Calculated properties

crystal & space group & system & method & result \\
\hline
Nb3Ir & Pm-3n, cubic & Ga_Ir defect, Ga doping level: 25% & LDA (VWN) & density of states within about 0.4 eV of the Fermi level 0.907 states/eV per atom \\
TiCr2 & Fd-3m & Mn substituting for Ti, 1 in 8 & r2SCAN meta-GGA & density of states within about 0.4 eV of the Fermi level 0.702 states/eV per atom; spin polarisation near the Fermi level 19.40 %; net spin moment of the cell 2.409 μB; largest spin moment on one atom 3.430 μB \\